Compound & Case & Functional & Remark & Result \\
\hline
dehydrated a-SiO2 surface carrying free OH groups (1.4 per nm²) alongside strained, exposed Si atoms & C atom (bonded to H and 2 C; one of 5 alike) of intact adsorbed benzaldehyde, areal coverage of 0.69 per square nanometer & HSE06 ΔSCF on r²SCAN+rVV10 geometries & not checked against measurements; one small patch, and a learned potential made the glass; the surface is metastable, as it has a lower form; at best metastable, as a reacted form is lower; less sure, as electrons probably drifted into a level that the hole pulls down & core-level C 1s binding-energy shift (relative to C bonded to H and 2 C in gaseous benzaldehyde, a mean over 5 such atoms) 0.56 eV \\
OH-terminated m-HfO2(-111) (terminal OH: 2.3 nm⁻², bridging OH: 2.3 nm⁻²) & C atom (in C9H17N2Zr; bonded to H, 2 C and Zr; one of 5 alike) of the adsorbed product of the step O-H* + ZrCp(NMe2)3 → O-Zr(C5H5)(NMe2)2* + HNMe2, areal coverage of 0.76 per square nanometer & HSE06 ΔSCF on r²SCAN+rVV10 geometries & not checked against measurements; the product may have lower forms & C 1s core-level shift (CLS) vs. C bonded to H, 2 C and Zr in gas-phase ZrCp(NMe2)3 -0.21 eV \\
bare a-Al2O3 surface & C atom (in CH3; bonded to 3 H, and to Al of the surface) of reacted InMe3 (split into C2H6In (on O) and CH3 (on Al)), areal coverage of 0.90 per square nanometer & HSE06 ΔSCF on r²SCAN+rVV10 geometries & not checked against measurements; one small patch, and a learned potential made the glass; other products may be lower & C 1s BE shift relative to C coordinated to 3 H and one In in trimethylindium (TMI) vapor -0.31 eV \\